Compound & Space group & System & Theory & Remark & Result \\
\hline
Si$_2$Zr & Cmcm, orthorhombic & randomly located silicon vacancy defects (V_Si), 2.9 defects per 100 lattice sites, i.e. 4% of the Si sublattice & GGA-PBEsol & - & density of states at the Fermi level 0.23 states/(eV atom) \\
AlN(0001) with three NH$_2$ and one NH$_3$ per four surface Al atoms & - & reaction N-H* + MoO2Br2 → N-MoO2Br* + HBr, in-plane cell area 1.00 nm² & optB88-vdW//r²SCAN+rVV10 & r2SCAN+rVV10 missed its lab check on barriers; includes a surface proton's move; the polar slab has an unscreened field & activation barrier (from the adsorbed state) 0.54 eV \\